[r2SCAN+U] Ba2Zn2Ga2Cr7Sn2O22 [P-3m1], 300 K: wavenumber below which modes carry 50% of the heat in a polycrystal with 100 nm grains = 94 1/cm, wavenumber below which modes carry 90% of the heat in a polycrystal with 100 nm grains = 312 1/cm
[r2SCAN] magnesium metaphosphate (MgP2O6) [C2/c], 600 K: wavenumber below which modes carry 50% of the heat in a polycrystal with 100 nm grains = 89 1/cm, wavenumber below which modes carry 90% of the heat in a polycrystal with 100 nm grains = 526 1/cm
[r2SCAN] Eu2FeH6 [Fm-3m], 300 K: wavenumber below which modes carry 50% of the heat in a polycrystal with 100 nm grains = 65 1/cm, wavenumber below which modes carry 90% of the heat in a polycrystal with 100 nm grains = 105 1/cm
[r2SCAN] M'-type dysprosium tantalate, 300 K: wavenumber below which modes carry 50% of the heat in a polycrystal with 100 nm grains = 85 1/cm, wavenumber below which modes carry 90% of the heat in a polycrystal with 100 nm grains = 363 1/cm
[r2SCAN] CaPdPt2O6 [Cmmm], 300 K: wavenumber below which modes carry 50% of the heat in a polycrystal with 100 nm grains = 115 1/cm, wavenumber below which modes carry 90% of the heat in a polycrystal with 100 nm grains = 244 1/cm
[r2SCAN+U] Mn2FeGaO6 [P1], 600 K: wavenumber below which modes carry 50% of the heat in a polycrystal with 100 nm grains = 100 1/cm, wavenumber below which modes carry 90% of the heat in a polycrystal with 100 nm grains = 280 1/cm
[r2SCAN+U] Ni2VO3(PO4) [Cm], 600 K: wavenumber below which modes carry 50% of the heat in a polycrystal with 100 nm grains = 79 1/cm, wavenumber below which modes carry 90% of the heat in a polycrystal with 100 nm grains = 322 1/cm
[r2SCAN] Ba2NdRuO6 [C2/m], 300 K: wavenumber below which modes carry 50% of the heat in a polycrystal with 100 nm grains = 116 1/cm, wavenumber below which modes carry 90% of the heat in a polycrystal with 100 nm grains = 336 1/cm
[r2SCAN] MnInCrS4 [Imma], at 600 K: wavenumber below which modes carry 50% of the heat in a polycrystal with 100 nm grains = 56 1/cm, wavenumber below which modes carry 90% of the heat in a polycrystal with 100 nm grains = 192 1/cm
[r2SCAN+rVV10] ScSiTe3 [P-31m], 600 K: wavenumber below which modes carry 50% of the heat in a polycrystal with 100 nm grains = 41 1/cm, wavenumber below which modes carry 90% of the heat in a polycrystal with 100 nm grains = 78 1/cm
[r2SCAN+rVV10] zinc gallium telluride (ZnGa2Te4) [I-42m], 600 K: wavenumber below which modes carry 50% of the heat in a polycrystal with 100 nm grains = 42 1/cm, wavenumber below which modes carry 90% of the heat in a polycrystal with 100 nm grains = 79 1/cm
[r2SCAN+rVV10] indium(III) chloride (InCl3) [C2/m], 300 K: wavenumber below which modes carry 50% of the heat in a polycrystal with 100 nm grains = 42 1/cm, wavenumber below which modes carry 90% of the heat in a polycrystal with 100 nm grains = 118 1/cm